{"compound": "Ta(NH)Br₅(ads) → TaBr₅(ads) + NH(ads) on ε-TaN(101̄1) (N termination)", "method": "RPBE//rev-vdW-DF2", "remark": "only an estimate, as no saddle converged; a reactant or product has no intact minimum; further bonds break past the saddle", "forward activation barrier from the adsorbed reactant [eV]": 0.53}
{"compound": "AlRu", "space_group": "Pm3̄m, cubic", "system": "vacancy-assisted silver migration, on the Al sublattice, in a pair with one Al vacancy", "method": "r2SCAN meta-GGA", "remark": "not checked against measurements; a structure wasn't relaxed in its final electronic state; a lower, disordered structure isn't counted; the vacancy wasn't relaxed in its final electronic state", "solute–vacancy binding enthalpy at 0 K (positive when the pair is bound) [eV]": 0.45}